Calculations on Si replacing In (Si_In) in GaInZnO4 [R3m, No. 160] with DD-RSH-CAM + a hydrogenic model with r2SCAN's band mass (remark: the host's gap may be too wide; this method missed its lab check) yield a transition level ε(+1/0) measured from the VBM of 4.44 eV and a transition level ε(+1/0) measured down from the CBM of 0.03 eV.
With r²SCAN, we obtain for one N atom replacing one O atom in amorphous In-Zn oxide (In:Zn atomic ratio 5:1) (at an O site originally bonded to Zn at 2.04 Å, In at 2.27 Å, In at 2.32 Å, In at 2.43 Å, In at 2.53 Å) (remark: a learned potential made the glass; not checked against measurements, and a related check on crystals missed; one site in one model) a transition level ε(+1/−1) measured from the VBM of 0.70 eV.
With DD-r2SCAN, we obtain for Y at an interstitial site (Y_i) in Si-I (total magnetization (μB): 2 for q = +1, 3 for q = 0) (remark: the spin is unsure) a transition level ε(+1/0) measured from the VBM of 0.89 eV and a transition level ε(+1/0) measured down from the CBM of 0.26 eV.
Calculations on Ta at an interstitial site (Ta_i) in 3C-SiC [F-43m, No. 216] with r2SCAN with HSE06 band edges (remark: a lower state may be missing; spin-orbit coupling matters here, and is left out; less sure for a partly filled d or f shell; an unsure finite-size correction) yield a transition level ε(+3/+2) measured from the VBM of 1.21 eV and a transition level ε(+3/+2) measured down from the CBM of 1.02 eV.